DFT results

Compound & Symmetry & System & Theory & Remark & Result \\
\hline
Hg2PCl & P3m1 & keeping the Cd2PCl lattice & PBEsol & - & DOS within ~0.2 eV of EF 0.152 states/eV per atom \\
ZnGeTe2 & P4/mmm & - & SCAN & - & DOS within ~0.2 eV of EF 0.228 states/eV per atom; mean carrier speed at the Fermi energy 6.150 10⁵ m/s \\
CuSnO2 & P4/nmm & keeping the CdSnO2 lattice & LDA & - & DOS within ~0.2 eV of EF 0.491 states/eV per atom \\
HfNi2Si2 & I4/mmm & +2.4% biaxial strain in the (001) plane & WC & - & DOS within ~0.2 eV of EF 0.487 states/eV per atom \\
Si2CGe & P63mc & - & PBE+D3(BJ) & - & DOS within ~0.2 eV of EF 0.217 states/eV per atom \\
MnCoNi6 & C2/m & (001) plane strained biaxially by +1% & PBEsol & - & DOS within ~0.2 eV of EF 1.326 states/eV per atom; spin polarization near EF -64.85 %; maximum site-projected spin moment 3.141 μB \\
NaYBiI & P4/mmm & - & PBE & doubtful & DOS within ~0.2 eV of EF 0.054 states/eV per atom \\
RuRhAl2 & P4/mmm & under uniaxial strain of +2% in the [110] direction & TPSS & - & DOS within ~0.2 eV of EF 0.434 states/eV per atom; mean carrier speed at the Fermi energy 5.158 10⁵ m/s \\